{"compound": "thermal ALD of CuAl2 on Al/Cu-terminated θ-CuAl2(101) from Cu(acac)2, then Al(CH3CH(CH2)CH3)3", "system": "doses: 10 Pa for 2 s then 100 Pa for 10 s, with 5 s purges, acac: acetylacetonate", "method": "a mean-field microkinetic model on r²SCAN+rVV10//rev-vdW-DF2 (worse than guessing on published processes)", "remark": "this model missed its lab check; growth from the precursor alone may be false; the precursor already loosens a ligand as it lands; the model has no sink for the precursor's carbon, so any that stays limits growth; saturation is unsure, as dense layers rebuild the surface; no growth of CuAl2, with solid C favoured; that may be false, as this functional puts deposition too far uphill; the co-reactant alone keeps depositing its own metal", "net Al growth per cycle at 200 °C [atoms/nm²]": 0.00, "net Cu growth per cycle at 200 °C [atoms/nm²]": 0.00, "net Al growth per cycle at 300 °C [atoms/nm²]": 0.00, "net Cu growth per cycle at 300 °C [atoms/nm²]": 0.00, "net Al growth per cycle at 400 °C [atoms/nm²]": 0.00, "net Cu growth per cycle at 400 °C [atoms/nm²]": 0.00}
{"compound": "thermal ALD of CuAl on Al/Cu-terminated η2-CuAl(001) (axes b < c < a) from [Cu(Me-amd)]2, then Al(C2H5)3", "system": "doses: 10 Pa for 2 s then 100 Pa for 10 s, with 5 s purges, Me-amd: N,N'-dimethylacetamidinate", "method": "a mean-field microkinetic model on r²SCAN+rVV10//rev-vdW-DF2 (worse than guessing on published processes)", "remark": "this model missed its lab check; growth from the precursor alone may be false; the precursor already loosens a ligand as it lands; the model has no sink for the precursor's carbon, so any that stays limits growth; no growth of CuAl; that may be false, as this functional puts deposition too far uphill", "net Al growth per cycle at 100 °C [atoms/nm²]": 0.00, "net Cu growth per cycle at 100 °C [atoms/nm²]": 0.028}
{"compound": "thermal ALD of NiAl on Al-terminated NiAl(100) using Ni(CH2CHCH2)Cp, Al(CH3)3 and H2 dosed in that order", "system": "doses: 10 Pa for 2 s then 100 Pa for 10 s then 100 Pa for 10 s, with 5 s purges", "method": "a mean-field microkinetic model on rev-vdW-DF2 (worse than guessing on published processes)", "remark": "this model missed its lab check; growth from the precursor alone may be false; the precursor already loosens a ligand as it lands; the model has no sink for the precursor's carbon, so any that stays limits growth; saturation is unsure, as dense layers rebuild the surface; self-limited growth, with solid C favoured; not yet steady", "net Al growth per cycle at 300 °C [atoms/nm²]": 0.48, "net Ni growth per cycle at 300 °C [atoms/nm²]": 0.43}
{"compound": "thermal ALD of RuAl on Al/Ru-terminated RuAl(110) from Ru(acac)3, then Al(CH3CH(CH2)CH3)3", "system": "doses: 10 Pa for 2 s then 100 Pa for 10 s, with 5 s purges, acac: acetylacetonate", "method": "a mean-field microkinetic model on optB88-vdW//rev-vdW-DF2 (worse than guessing on published processes)", "remark": "this model missed its lab check; the precursor already loosens a ligand as it lands; the model has no sink for the precursor's carbon, so any that stays limits growth; no growth of RuAl, with solid C favoured; that may be false, as this functional puts deposition too far uphill; not yet steady", "net Al growth per cycle at 400 °C [atoms/nm²]": 0.28, "net Ru growth per cycle at 400 °C [atoms/nm²]": 0.00}
{"compound": "thermal ALD of ZrAl3 on Al-terminated D023-ZrAl3(110) from ZrCpCl3, then Al(CH3CH(CH2)CH3)3", "system": "doses: 10 Pa for 2 s then 100 Pa for 10 s, with 5 s purges", "method": "a mean-field microkinetic model on r²SCAN+rVV10//rev-vdW-DF2 (worse than guessing on published processes)", "remark": "this model missed its lab check; the model has no sink for the precursor's carbon, so any that stays limits growth; no growth of ZrAl3; that may be false, as this functional puts deposition too far uphill; the co-reactant alone keeps depositing its own metal", "net Al growth per cycle at 100 °C [atoms/nm²]": 0.00, "net Zr growth per cycle at 100 °C [atoms/nm²]": 0.00}